ordered In0.8Al0.2P [No. 160] was studied in DFT (PBEsol), where its formation energy equals -0.27 eV/atom.